First-principles data

amorphous oxide with a metal composition of In:Ga:Zn = 5:1:3, O atom (bonded to 2 In and 2 Zn; 3.82 Å from the defect) at an O vacancy (charge +2; the missing O was bonded to 1 Ga and 2 Zn; nearest metals Zn at 2.4 Å, Zn at 2.5 Å, Ga at 2.7 Å, In at 2.9 Å and Ga at 3.4 Å)
functional: HSE06 on r2SCAN geometries
remark: such values missed their lab check; a learned potential made the glass; the sign means little, as η is near 1
quadrupole coupling C_Q of ¹⁷O: -3.30 MHz